Calculated properties

Crystal, Space group, Case, Theory, Remark, Result
MoReS2Se2, -, nanosheet, LDA+SOC, -, work function φ 4.61 eV
Ge5Si7, Cm, -, GLLB-SC, -, calculated band gap 0.92 eV
Sb6SSe4Te4, -, nanosheet, DFT (LDA), -, orientationally averaged effective hole mass (harmonic average) 0.516 mₑ
ordered Sn0.5Si0.5O2, Cmmm, -, hybrid DFT (HSE06), -, calculated direct band gap 4.011 eV
CdF2 (cadmium difluoride), -, "nanosheet, uniaxial strain ε_xx = +0.8%, x ∥ shortest lattice vector", DFT (r2SCAN), doubtful, orientationally averaged effective hole mass (harmonic average) 1.883 mₑ
SbAlP2, P-4m2, -, LDA (VWN), -, DOS within ~0.2 eV of E_F 0.353 states/eV per atom; average Fermi velocity 5.058 10⁵ m/s
Pt4S3Se3Te2, Pm, +1.5% strain applied along the [100] axis, vdW-DF-C09, doubtful, DOS within ~0.4 eV of E_F 0.264 states/eV per atom
PbZrO3 (lead(II) zirconate), P4mm, -1.5% isotropic strain within the (001) plane, DFT-PBE, without LO-TO splitting, maximum zone-center phonon frequency (no LO-TO splitting) 554 cm-1